{"formula": "CuNb8Rh7", "sg": "C2/m, #12", "case": "widely separated impurity pair", "xc": "r2SCAN+D3(BJ)", "density of states within about 0.4 eV of the Fermi level [states/eV per atom]": 0.802, "interaction energy of the pair (negative for attraction) [eV]": 0.027}
{"formula": "In3Te(11-20) surface", "sg": "R-3m, #166", "case": "slab thickness = 8.2 Å", "xc": "HSE03+SOC", "remark": "doubtful: it includes the strain energy of another functional's geometry", "surface energy [J/m2]": 0.3}
{"formula": "Co3AuN", "sg": "Pm-3m", "case": "Mn substituting for Au, 1 in 8", "xc": "r2SCAN meta-GGA", "density of states within about 0.4 eV of the Fermi level [states/eV per atom]": 0.551, "spin polarisation near the Fermi level [%]": -64.73, "net spin moment of the cell [μB]": 43.45, "largest spin moment on one atom [μB]": 3.968}
{"formula": "B4Mo3V3", "sg": "C2, #5", "xc": "DFT (PBEsol)", "density of states within about 0.4 eV of the Fermi level [states/eV per atom]": 0.459}
{"formula": "CaP4(010) surface", "sg": "P21/c, #14", "case": "slab thickness = 7.7 Å", "xc": "r2SCAN meta-GGA", "electron affinity [eV]": 3.6}
{"formula": "MoPRh(010) surface", "sg": "Pnma, #62", "case": "slab thickness = 7.8 Å", "xc": "SG4", "remark": "doubtful: it includes the strain energy of another functional's geometry", "surface energy [J/m2]": 2.8}
{"formula": "PtNiCu2Al6", "sg": "P3m1", "case": "neutral Al vacancy (site 3 of 6), 30-atom cell", "xc": "r2SCAN+SOC", "density of states within about 0.4 eV of the Fermi level [states/eV per atom]": 0.218}
{"formula": "Cu2Ti", "sg": "P63/mmc, #194", "xc": "BEEF-vdW", "density of states within about 0.4 eV of the Fermi level [states/eV per atom]": 0.944, "spin polarisation near the Fermi level [%]": 26.16, "largest spin moment on one atom [μB]": 1.048}
{"formula": "Ca2MnN4W", "sg": "Pmn21, #31", "case": "neutral N-site vacancy (site 2 of 3), 32 atoms per supercell, pure elements as reference", "xc": "r2SCAN meta-GGA", "defect formation energy [eV]": 3.2}
{"formula": "FeSc4Zn3(110) surface", "sg": "P4/mmm, #123", "case": "slab thickness = 11.3 Å", "xc": "DFT (PBEsol)", "density of states within about 0.2 eV of the Fermi level [states/eV per atom]": 1.024, "spin polarisation near the Fermi level [%]": -13.38, "largest spin moment on one atom [μB]": 1.258}
{"formula": "NiSiTh(110) surface", "sg": "I41md, #109", "case": "slab thickness = 5.7 Å", "xc": "DFT-LDA", "density of states within about 0.2 eV of the Fermi level [states/eV per atom]": 0.961}
{"formula": "Ge5Si", "sg": "C2", "case": "Ga substituting for Ge (site 4 of 6), 1 in 40", "xc": "r2SCAN meta-GGA", "lattice constant a [Å]": 8.354, "lattice constant b [Å]": 8.355, "lattice constant c [Å]": 7.024, "mean distance from the doped site to its 4 nearest neighbours [Å]": 2.487, "change in volume per atom [%]": 0.043}
{"formula": "CoPTe(010) surface", "sg": "P21/c, #14", "case": "slab thickness = 11.5 Å", "xc": "mBEEF", "ionization energy [eV]": 5.1}
{"formula": "Ca3Si4Zn2", "sg": "C2/m, #12", "xc": "SOGGA", "density of states within about 0.2 eV of the Fermi level [states/eV per atom]": 0.315}
{"formula": "In3Sc12Sn", "sg": "P4/mmm, #123", "xc": "mTASK", "density of states within about 0.4 eV of the Fermi level [states/eV per atom]": 1.369}
{"formula": "Ga3InSSe3", "sg": "Pm, #6", "case": "freestanding sheet, layer count 2", "xc": "rVV10", "mean electron mass [m_e]": 0.15}